Calculated properties

* wurtzite-derived Zn2PN3: rSCAN (remark: doubtful: it includes the strain energy of another functional's geometry) formation energy -0.60 eV per atom
* NbLu2NaO6 in P2_1/c: MACE-MPA-0 (machine-learned potential) formation energy -3.16 eV per atom
* ordered Ba0.5Sr0.5HgSb in P-3m1: DFT-PBEsol volume 30.6 Å³ per atom
* La2BiO2 in I4/mmm: LAK calculated band gap 0.00 eV
* Ta2Nb2CN3 in Cm, -1% uniaxial strain along [100]: MN12-L density of states within about 0.2 eV of the Fermi level 0.300 states/eV per atom
* CSe2 (carbon diselenide) in P-3m1: hybrid DFT (HSE06) density of states within about 0.4 eV of the Fermi level 0.465 states/eV per atom
* NiPt5Fe4 in P4/mmm, at 3 GPa: DFT (r2SCAN) lattice constant a 2.715 Å, lattice constant c 18.42 Å, density 15.38 g/cm³, mean distance to the nearest neighbour 2.656 Å, shortest distance from Pt to its first shell of neighbours 2.629 Å, longest distance from Pt to its first shell of neighbours 2.715 Å
* Hf5C4N in Immm: GAM formation energy -0.52 eV per atom
* Na2IrF6 (disodium hexafluoroiridate) in P-31m: hybrid DFT (HSE06) calculated band gap 2.07 eV
* Al2NiCoIr2Hf2 in P-4m2, -1% uniaxial strain along [100]: DFT (r2SCAN) magnetic moment 0.15 μB per atom
* In2CuPt2MnTi2 in P-4m2: hybrid DFT (HSE06) (remark: doubtful) formation energy -0.55 eV per atom
* ordered Sc0.5In0.5N in R-3m: DFT (LDA) calculated smallest direct gap 2.451 eV